DFT results

Formula; Space group; System; Method; Remark; Result
ordered AlTe0.5Se0.25S0.25; P3m1, #156; +3% biaxial strain in the (0001) plane, other dimensions held; PBE+D3; -; "strain-induced change in total energy 14.40 meV per atom; mean in-plane stress σ∥ (positive = tensile) 2.648 GPa"
GaIn2Sb3; P3m1, #156; +4.5% biaxial strain in the (10-10) plane; SevenNet-l3i5 (machine-learned potential); -; "strain-induced change in total energy 23.66 meV per atom; mean in-plane stress σ∥ (positive = tensile) 2.412 GPa"
ordered In0.25Ga0.25Al0.5As0.25P0.5Sb0.25; Pm, #6; +1.5% shear strain between [001] and [010]; PET-MAD-S 1.6 (machine-learned potential); -; "strain-induced change in total energy 0.409 meV per atom; shear stress 0.376 GPa"
LaLuTaNbO8; P2; -2% biaxial strain in the (010) plane; MACE-MPA-0 (machine-learned potential); -; "strain-induced change in total energy 9.516 meV per atom; mean in-plane stress σ∥ (positive = tensile) -5.837 GPa"
ZnAg2C4N4S4; C2/c, #15; -0.75% uniaxial strain along [100]; PBEsol; -; "strain-induced change in total energy 0.121 meV per atom; tension-positive uniaxial stress -0.205 GPa"
ordered In0.6Al0.4P; I-4m2, #119; +1% biaxial strain in the (001) plane; GFN1-xTB (tight binding); -; "strain-induced change in total energy 1.167 meV per atom; mean in-plane stress σ∥ (positive = tensile) 0.767 GPa"
ordered AlTe0.25Se0.25S0.5; P3m1, #156; +0.5% biaxial strain in the (0001) plane; HSE06; doubtful: it includes the strain energy of another functional's geometry; strain-induced change in total energy -2.371 meV per atom
C; -; sheet, +0.5% biaxial strain in its plane; TPSS; -; "strain-induced change in total energy 1.387 meV per atom; mean in-plane 2D stress (positive = tensile) 2.028 N/m"
HgZn3S4; P3m1; +1.5% biaxial strain in the (0001) plane; Stillinger-Weber (force field); -; "strain-induced change in total energy 3.792 meV per atom; mean in-plane stress σ∥ (positive = tensile) 1.976 GPa"
MoFeAl6; C2/m; -1.2% biaxial strain in the (100) plane; MACE-MPA-0 (machine-learned potential); -; "strain-induced change in total energy 3.907 meV per atom; mean in-plane stress σ∥ (positive = tensile) -3.836 GPa"
SnSiO4; Pc; +1% biaxial strain in the (001) plane; TPSS; -; "strain-induced change in total energy 0.502 meV per atom; mean in-plane stress σ∥ (positive = tensile) 0.774 GPa"
ordered In0.25Ga0.5Al0.25As; P-4m2, #115; -1.2% uniaxial strain along [100]; GFN1-xTB (tight binding); -; "strain-induced change in total energy 0.690 meV per atom; tension-positive uniaxial stress -0.790 GPa"
SiO2; P3121, #152; +3.6% biaxial strain in the (0001) plane, other dimensions held; PET-OMAD-S (machine-learned potential); -; "strain-induced change in total energy 8.256 meV per atom; mean in-plane stress σ∥ (positive = tensile) 2.660 GPa"
hexagonal CdH2O2; -; +1.5% uniaxial strain along [11-20]; rev-vdW-DF2; -; "strain-induced change in total energy 0.485 meV per atom; tension-positive uniaxial stress 1.206 GPa"
RuZrSi; P-62m, #189; +2.25% shear strain between [1-100] and [11-20]; PET-OMAD-S (machine-learned potential); -; "strain-induced change in total energy 2.494 meV per atom; shear stress 2.275 GPa"
ordered Si0.5Sn0.5; P3m1, #156; -1.5% biaxial strain in the (0001) plane, other dimensions held; PBE; -; "strain-induced change in total energy 5.891 meV per atom; mean in-plane stress σ∥ (positive = tensile) -2.328 GPa"
Ti5Ga4; P63/mcm; -2.4% biaxial strain in the (0001) plane, other dimensions held; PET-MAD-S 1.6 (machine-learned potential); -; "strain-induced change in total energy 17.30 meV per atom; mean in-plane stress σ∥ (positive = tensile) -7.671 GPa"
InBSb2; P-4m2, #115; -2% biaxial strain in the (001) plane; PET-OMAD-S (machine-learned potential); -; "strain-induced change in total energy 4.640 meV per atom; mean in-plane stress σ∥ (positive = tensile) -1.538 GPa"
GaInNSb; R3m, #160; -1% biaxial strain in the (0001) plane; MACE-MPA-0 (machine-learned potential); -; "strain-induced change in total energy 1.194 meV per atom; mean in-plane stress σ∥ (positive = tensile) -0.857 GPa"
Cs2ZnSeSO6; R-3m; +1% biaxial strain in the (0001) plane; MACE-MPA-0 (machine-learned potential); -; "strain-induced change in total energy 1.294 meV per atom; mean in-plane stress σ∥ (positive = tensile) 1.122 GPa"
β-NaS; P63/mmc, #194; +3% biaxial strain in the (0001) plane, other dimensions held; PBE; -; "strain-induced change in total energy 9.189 meV per atom; mean in-plane stress σ∥ (positive = tensile) 2.020 GPa"
NiAs-type MoN; -; +0.75% uniaxial strain along [0001]; SevenNet-l3i5 (machine-learned potential); -; "strain-induced change in total energy 0.968 meV per atom; tension-positive uniaxial stress 4.058 GPa"
Co12W2TaTi; Amm2, #38; -1.5% biaxial strain in the (001) plane; PBEsol; doubtful; strain-induced change in total energy 9.620 meV per atom
ordered SiAs0.5P0.5; -; isolated sheet, +4% biaxial strain in its plane; PET-OMAD-S (machine-learned potential); -; "strain-induced change in total energy 27.53 meV per atom; mean in-plane 2D stress (positive = tensile) 3.313 N/m"